* zinc-blende AsIn (F-43m, no. 216), silicon-on-arsenic substitution (SiAs), defect charge of -1: PBEsol (remark: the host's gap nearly or wholly closes in this functional) harmonic silicon–indium stretch constant for the 4 closest indium atoms 6.5 eV/Å²